1. Pt (platinum) in Fm-3m, #225, S interstitial at the 60° 1/2⟨110⟩ dislocation, b = 1/2⟨110⟩, line direction ⟨110⟩, slip plane (111), defect spacing of 8.3 Å along the line: PBEsol nearest-neighbor distance of S at the dislocation core 2.24 angstrom, Löwdin atomic charge of S at the dislocation core 0.13 e, distance from the dislocation core center to the most stable site 1.9 angstrom, excess Voronoi cell volume at its preferred segregation site in the solute-free core 5.4 %